compound; system; method; ¹⁴N isotropic hyperfine coupling constant [MHz]; dipolar hyperfine coupling T of ¹⁴N (A∥ = A_iso + 2T) [MHz]; CQ(¹⁴N) [MHz]; integrated spin magnetization in the atom's Voronoi volume [electrons]
AlN; substitutional yttrium on the aluminum site neighboring a nitrogen interstitial, charge +2, spin 1/2, about C1 symmetry, nucleus: N with 4 Al at 1.86 to 1.89 Å, 2.69 Å from the atom with the most spin; PBEsol on HSE06 geometries; 7.76; 3.09; 0.28; 0.059